Calculated properties

Formula; Case; Functional; Remark; Length of the shortest iridium–iridium bond [Å]; max. Ir-Ir bond distance [Å]; Interatomic distance of the Ir-In bond (substrate to adsorbate) [Å]
clean Ir(111); "surface Ir atom (bonded to 9 Ir, and to In of the adsorbate; level with the adsorbate-free surface's top heavy atom) beside intact adsorbed InCl3, coverage 0.98 × 10¹⁴ cm⁻²"; r2SCAN+rVV10; at best metastable, as a reacted form is lower; 2.68; 2.77; 2.57